According to HSE06 on r²SCAN+rVV10 geometries, AlN (wurtzite), B content 16.7% of cation sites ((0001) film, +2% biaxial strain, one Al40B8N48 SQS) (remark: this method missed its lab check) has a calculated VBM–CBM gap (counting any defect levels) of 5.41 eV.
At the optB86b-vdW level, AbA/CaC/AcA/CaC/AbA-stacked 5-layer WS2 (sites labeled bottom to top, uppercase for anions and lowercase for cations) (remark: not checked against measurements) shows a calculated VBM–CBM gap of 1.10 eV.
According to HSE06 on r²SCAN+rVV10 geometries, the polar Pca2₁ phase of ZrO2 with 3.12 cat.% Ca and 3.12 cat.% Mo (zero pressure, single Zr30CaMoO64 SQS realization, uniform (no nucleation or domain walls) switching through the tetragonal phase) has a calculated VBM–CBM gap (at the transition state) of 3.44 eV.
At the DFT-PBEsol level, tetragonal (P42/nmc) ZrO2 doped with 6.25 at.% Ge (cation basis) (epitaxially strained to the (111) plane of the polar phase at +2% biaxial strain, in its own lowest-energy orientation, single Zr30Ge2O64 SQS) (remark: not checked against measurements; the tetragonal cell is distorted, and is tetragonal only on average) shows a calculated VBM–CBM gap (counting any defect levels) of 4.09 eV.
According to HSE06 on r²SCAN+rVV10 geometries, antipolar orthorhombic (Pbca) HfO2 with Al on 6.25% of the cation sites and compensating vacancies on 1.56% of the O sites (clamped to the polar phase's (001) plane at +1% biaxial strain, in its own lowest orientation, one quasi-random Hf30Al2O63 cell) (remark: not checked against measurements) has a calculated VBM–CBM gap (counting any defect levels) of 5.36 eV.
According to HSE06 on r²SCAN+rVV10 geometries, the nonpolar Pbcn phase of HfO2 with 12.5% cation-site Y and 6.25% anion-site F substitution (0 GPa, Hf28Y4O60F4 quasirandom supercell, single configuration) (remark: not checked against measurements) has a calculated VBM–CBM gap (counting any defect levels) of 6.70 eV.
At the HSE06 on r²SCAN+rVV10 geometries level, wurtzite Ga0.75Sc0.25N with Gd on 8.33% of the cation sites (stress-free, one quasi-random Ga32Sc12Gd4N48 cell) (remark: this method missed its lab check; 4f levels left out) shows a calculated VBM–CBM gap (counting any defect levels) of 3.47 eV.
According to HSE06 on r²SCAN+rVV10 geometries, rock-salt ZnO co-doped with 16.7 at.% Na and 16.7 at.% Al (cation basis) (0 GPa, Zn32Na8Al8O48 quasirandom supercell, single configuration) (remark: this method missed its lab check) has a calculated VBM–CBM gap (counting any defect levels) of 3.36 eV.